| formula | symmetry | system | method | result |
|---|---|---|---|---|
| KNaGe2As2 | P3m1 | - | PBEsol | harmonic mean of the directional hole effective masses 0.272 mₑ; G_H 22.67 GPa; Young's modulus (Voigt–Reuss–Hill average) 56.13 GPa; single-crystal elastic constant C11 80.35 GPa; single-crystal elastic constant C12 20.81 GPa |
| YHfNi2Al4 | Amm2 | (010) surface, 6.1 Å film | PBEsol | average DOS within approximately ±0.2 eV of the Fermi level 0.782 states/eV per atom |